Crystal  Symmetry  Case  Functional  Remark  Energy of formation [eV]
InNiGe  F-43m  neutral Ni-on-Ge antisite, 24-atom cell, from the pure elements  LDA  doubtful: it includes the strain energy of another functional's geometry  1.22
rhombohedral Sc$_2$SbTe  R$\bar{3}$m  neutral Sb vacancy, 28-atom cell, from the pure elements  r2SCAN+D3(BJ)-ATM  -  3.75
tetragonal SrBeAsH  P4/nmm  neutral Sr vacancy, 32-atom cell, from the pure elements  PBEsol  -  5.19
monoclinic AgSbSe$_3$  C2/m  neutral Sb vacancy, 30-atom cell, from the pure elements  vdW-DF2  doubtful: it includes the strain energy of another functional's geometry  1.24
triclinic niobium sulfide Nb$_5$S$_2$  P$\bar{1}$  neutral Nb vacancy (13-fold site), 28-atom cell, Nb-rich  HSE06  doubtful: it includes the strain energy of another functional's geometry  1.71
cubic CsKSiH$_6$  F$\bar{4}$3m  neutral native K interstitial, 72-atom cell, from the pure elements  MACE-MPA-0 (machine-learned potential)  -  -0.26
monoclinic In$_6$GaSn$_2$ intermetallic  C2/m  neutral antisite Ga on the Sn sublattice, 27-atom cell, from the pure elements  r2SCAN  -  0.03
tetragonal gold copper tin antimonide Au$_2$Cu$_2$SnSb  I4mm  neutral antisite Sn on the Sb sublattice, 30-atom cell, from the pure elements  r2SCAN  -  -0.17
tetragonal RuIr$_3$ intermetallic  P4/mmm  neutral Ir vacancy (next to 12 Ir), 32-atom cell, Ir-rich  r2SCAN  -  1.64
hexagonal scandium nickel silicide Sc$_2$Ni$_3$Si  P6$_3$/mmc  neutral Ni vacancy, 36-atom cell, from the pure elements  rev-vdW-DF2  doubtful: it includes the strain energy of another functional's geometry  2.38
monoclinic bis(hydrazine)manganese(II) chloride (MnN$_4$H$_8$Cl$_2$)  C2/m  neutral antisite Mn on the Cl sublattice, 30-atom cell, from the pure elements  WC  doubtful: it includes the strain energy of another functional's geometry  7.19
cubic RhCoAl$_2$ intermetallic  Fm$\bar{3}$m  neutral antisite Rh on the Co sublattice, 32-atom cell, from the pure elements  MACE-MPA-0 (machine-learned potential)  -  -1.06
tetragonal Sc$_2$TaRh$_9$ intermetallic  P4/mmm  neutral Sc vacancy, 48-atom cell, from the pure elements  r2SCAN  -  4.71
tetragonal LaScGa$_2$ intermetallic  P4/mmm  neutral La vacancy, 32-atom cell, from the pure elements  vdW-DF  doubtful: it includes the strain energy of another functional's geometry  0.95
rhombohedral Ca$_2$IrRh$_3$ intermetallic  R$\bar{3}$m  neutral Ir vacancy, 24-atom cell, from the pure elements  SevenNet-l3i5 (machine-learned potential)  -  1.52
tetragonal V$_2$CuAl intermetallic  P4/mmm  neutral antisite Cu on the vanadium sublattice, 32-atom cell, from the pure elements  r2SCAN  -  0.74